Calculated properties

According to PET-OMat-S+D3(BJ) (machine-learned potential), GaY4N5 (Imm2, no. 44) has an E_f of -1.3 eV per atom.